Computed values

compound; space group; theory; mean Bader charge (Pd) [e]; mean Bader charge (Au) [e]; mean Bader charge (Se) [e]
Pd8AuSe2 (palladium gold selenide); Cm; r²SCAN; 0.03; -0.20; -0.04